Simulation summary

According to PBE+D3(BJ), CuInCl4 (space group No. 12) has an electron band mass of 0.55 m_0.
According to rev-vdW-DF2, WSnS4 (space group P3m1) has a DOS within ~0.2 eV of EF of 0.230 states/eV per atom.